Computed values

| crystal | symmetry | functional | V/N [Å³/atom] |
|---|---|---|---|
| GaB3N2As2 | #25 | rev-vdW-DF2 | 13.9 |